Rb<sub>3</sub>NaAu<sub>2</sub>P<sub>2</sub> in Pm, monoclinic
functional: PBEsol+D3(BJ)
remark: doubtful: it includes the strain energy of another functional's geometry
formation enthalpy: -0.42 eV atom⁻¹

InGeBi in Cm, monoclinic
functional: DFT-r2SCAN
formation enthalpy: 0.18 eV atom⁻¹

V<sub>2</sub>Sb in I4/mmm, tetragonal
functional: r2SCAN-L
formation enthalpy: -0.02 eV atom⁻¹

Sr2TaNbO7 in Amm2
functional: SevenNet-l3i5 (machine-learned potential)
formation enthalpy: -2.96 eV atom⁻¹

WNi in Pmma, orthorhombic
functional: DFT-PBEsol
formation enthalpy: 0.01 eV atom⁻¹

Ti<sub>3</sub>S<sub>5</sub>Se in R3, rhombohedral
functional: rev-vdW-DF2
formation enthalpy: -1.42 eV atom⁻¹

Y<sub>3</sub>O<sub>2</sub> in R-3m, rhombohedral
functional: r2SCAN+rVV10
formation enthalpy: -2.49 eV atom⁻¹

Sc<sub>5</sub>Hf<sub>3</sub>C<sub>8</sub> in R-3m, rhombohedral
functional: SevenNet-l3i5 (machine-learned potential)
formation enthalpy: -0.57 eV atom⁻¹

CaAuP in P6<sub>3</sub>/mmc, hexagonal
functional: MACE-MPA-0 (machine-learned potential)
formation enthalpy: -0.89 eV atom⁻¹

In<sub>2</sub>WO<sub>6</sub> in C2/m, monoclinic
functional: DFT-PBEsol
formation enthalpy: -1.80 eV atom⁻¹

W5Mo3 in P4/mmm
functional: DFT-HSE06
formation enthalpy: 0.00 eV atom⁻¹

Zr2PdSi2 in P4/mbm
functional: DFT-PBEsol
formation enthalpy: -1.00 eV atom⁻¹

Ga<sub>3</sub>BAs<sub>4</sub> in P3m1, trigonal
functional: DFT-PBEsol
formation enthalpy: -0.08 eV atom⁻¹

LaTaN<sub>2</sub>O in P4mm, tetragonal
functional: RPA@r2SCAN
formation enthalpy: -2.00 eV atom⁻¹

Au<sub>4</sub>Mn<sub>2</sub>Li<sub>3</sub> in C2/m, monoclinic
functional: PET-OMat-S (machine-learned potential)
formation enthalpy: -0.28 eV atom⁻¹

La<sub>2</sub>CoAuC in P4/mmm, tetragonal
functional: r2SCAN+rVV10
formation enthalpy: -0.48 eV atom⁻¹

Ba4Au2BiP in Pmmm
functional: DFT-r2SCAN
formation enthalpy: -1.04 eV atom⁻¹

Au<sub>2</sub>CuSn in Fm-3m, cubic
functional: DFT-PBEsol
formation enthalpy: -0.03 eV atom⁻¹

PdGa2F8 in C2/m
functional: DFT (LDA)
remark: doubtful: it includes the strain energy of another functional's geometry
formation enthalpy: -2.16 eV atom⁻¹

MoCo<sub>4</sub>Cu in I422, tetragonal
functional: BEEF-vdW
remark: doubtful
formation enthalpy: 0.53 eV atom⁻¹

Pb<sub>3</sub>Ge<sub>7</sub> in I-4m2, tetragonal
functional: OFR2
remark: doubtful: it includes the strain energy of another functional's geometry
formation enthalpy: 0.17 eV atom⁻¹

Sc<sub>4</sub>C<sub>3</sub>P in R-3m, rhombohedral
functional: r2SCAN+SOC
formation enthalpy: -0.65 eV atom⁻¹

TiBrI<sub>2</sub> in Ama2, orthorhombic
functional: DFT-r2SCAN
remark: doubtful: it includes the strain energy of another functional's geometry
formation enthalpy: -1.27 eV atom⁻¹

InAg2SnBi in C2/m
functional: MACE-MPA-0 (machine-learned potential)
formation enthalpy: 0.03 eV atom⁻¹